Calculated properties

At the DFT-r2SCAN level, Mn3CdS4 (space group P-43m, cubic) shows a ρ of 3.76 g/cc, a ΔE vs. competing phases of 13 meV atom⁻¹ and a cohesion energy of 3.85 eV atom⁻¹.
According to DFT-r2SCAN, Sn13Nb (space group P4/m, tetragonal) has a ρ of 7.03 g/cc, a ΔE vs. competing phases of 120 meV atom⁻¹, a cohesion energy of 3.39 eV atom⁻¹ and a density of states at the Fermi level of 0.47 per eV per atom.
According to DFT-r2SCAN, Ti3GdCaN5 (space group R3m, rhombohedral) has a bulk modulus K of 218 GPa.
At the r2SCAN+rVV10 level, Rb2S (space group P-62m, hexagonal) shows a ρ of 3.30 g/cc, a ΔE vs. competing phases of 5 meV atom⁻¹ and a cohesion energy of 2.80 eV atom⁻¹. Experiment gives Rb2S (Fm-3m) a density of 2.912 g/cm³ (given as specific gravity) and a cohesive energy of 192 kcal/mol, or 2.78 eV per atom (298 K).
According to DFT-PBE, OsZrSi (space group Pnma, orthorhombic) has a shear modulus of 102 GPa and an E of 263 GPa.
At the DFT-HSE06 level, BaPbF6 (space group R-3m) shows a magnetic moment per atom of 0.00 μ_B/atom.
At the r2SCAN+U, Reuss's bound at 300 K level, CsCrC2O6 (space group R-3, rhombohedral) shows a K_R (300 K, r2SCAN+U) of 52.7 GPa.
According to PBEsol, at 300 K with vibrations, GaZnPt (space group F-43m, cubic) has a finite-temperature volume V at 300 K (DFT-PBEsol, vibrations included) of 17.20 Å^3/atom.
At the r2SCAN+rVV10 level, InPO4·H2O (space group P-1, triclinic) shows a ΔH_f of -1.91 eV atom⁻¹.
According to r2SCANh, Ti3Mg3Lu10O24 (space group P-1, triclinic) has a calculated band gap of 4.02 eV.
At the r2SCAN+rVV10 level, NaPd2AlO6 (space group P-31m) shows an atomic volume of 12.9 Å^3/atom.
At the DFT-r2SCAN level, InHf2C MAX phase shows a ρ of 11.42 g/cc, a ΔE vs. competing phases of -54 meV atom⁻¹, a cohesion energy of 6.50 eV atom⁻¹ and a density of states at the Fermi level of 0.23 per eV per atom. Experimentally, it has a density of 11.57 g/cm³ (theoretical density from lattice parameters).